Calculated properties

## monoclinic Gd(OH)<sub>2</sub>Cl (P2<sub>1</sub>/m)
r2SCAN results
hole mass (along a): 1.5 m_e
hole mass (along b): 2.1 m_e
hole mass (normal to the ab plane): 3.7 m_e

## trigonal MgZrAu<sub>2</sub>Zn<sub>2</sub> (P-3m1)
r2SCAN results
volume: 18 Å³ per atom

## RbK2LiH4 (#63)
r2SCAN results
hole mass (along a): 3.4 m_e
hole mass (along c): 7.5 m_e
hole mass (along b): 9.4 m_e

## rhombohedral CePrN<sub>2</sub> (R-3m)
r2SCAN results
interband ε2 (0.5 eV): 42
interband ε2 (0.75 eV): 9.9
interband ε2 (1 eV): 4.6
interband ε2 (1.25 eV): 4.7
interband ε2 (1.5 eV): 4.9
interband ε2 (2 eV): 8.4